{"compound": "BaCoS₂", "space_group": "P1̄", "system": "(010) face, terminated by S over Ba, from the bulk band edges", "method": "r2SCAN", "ionization energy [eV]": 3.78}
{"compound": "SrAgTeF", "space_group": "P4/nmm", "system": "(102) surface, ending in AgF over Te, from the bulk band edges", "method": "HSE06", "ionization energy [eV]": 4.63}